Calculated properties

At the CCSD(T)//ωB97X-D3(BJ) level, bond scission in a free Os(OH)2 molecule to form Os(OH) and OH (remark: not checked against measurements; a ground state's spin is unsure) shows a bond dissociation energy at 0 K of 4.29 eV. According to HSE06 on r2SCAN geometries, an O atom (bonded to 2 In and 2 Zn; 3.58 Å from the defect) at an O vacancy holding one H (charge -1; as H on metal; the missing O was bonded to 2 In, 1 Ga and 1 Zn; nearest metals Zn at 2.1 Å, Ga at 2.2 Å, In at 2.6 Å, Ga at 3.2 Å and In at 3.2 Å) in amorphous InGaZnO4 of low density (4.75 g/cm³) (remark: such values missed their lab check; a learned potential made the glass; it may ionize in a larger cell; metals trap two of the electrons, and in HSE06 such forms are almost never as stable as charge +1; includes a lasting rearrangement of the glass) has a quadrupole coupling C_Q of ¹⁷O of 2.66 MHz.